Simulation summary

Compound; System; Theory; Remark; Result
cation-deficient wurtzite Zn0.67Mg0.33O with 2.08% of cation sites vacant to compensate Sc on 4.17% of cation sites; stress-free, one quasi-random Zn29Mg16Sc2O48 cell, single domain; LDA; "not checked against measurements; functionals disagree widely"; piezoelectric modulus e33 1.87 C/m2
the (102)[010] symmetric tilt grain boundary in rutile SnO2; -; HSE06; from thin grains and few k-points, so it can be tenths of an eV off; "calculated band gap 2.71 eV; highest occupied level relative to the bulk VBM 0.06 eV; lowest unoccupied level relative to the bulk conduction band minimum -0.17 eV"